First-principles data

r²SCAN predicts that the V_Ti–N complex in titanium carbide (TiC) (Fm-3m) (N coordinated to 5 Ti, host C in off-lattice positions) has a N vibrational energy ħω (lowest of three modes, frozen host lattice) of 63 meV, an energy quantum of the second-highest of the three localised nitrogen vibrations with the host held fixed of 63 meV and a highest N vibrational frequency ħω in the rigid-lattice approximation of 69 meV.